Within RPBE, C diffusion along the coincidence-site-lattice interface between Cu(111) and Mo(110) (domain matching at 10:8 surface unit cells, 5.3° twist, Mo carrying strains of 0.3% and -1.7%) (remark: the same calculation in r2SCAN missed its lab check; an idealized interface) is found to have a C_i migration barrier, [1̄01] direction of 0.98 eV and a C_i migration barrier, [12̄1] direction of 1.22 eV.
C solute diffusion along the fcc-Au Σ7 (321)/[1̄11] symmetric tilt GB was studied in RPBE (remark: the same calculation in r2SCAN missed its lab check), where its C_i migration barrier, [1̄11] direction equals 0.62 eV and its C_i migration barrier, [14̄5] direction equals 0.62 eV.